HSE06 gives vanadium (V, which isn't a vacancy) on Ge's site in Ge4Se3S [P-1] (an ordered alloy, on the 2i site with 1 S + 2 Se neighbours at a mean 2.53 Å) a d_min(V–S), q = 0 of 2.48 Å and a vanadium displacement from the lattice site in the 0 charge state of 0.71 Å.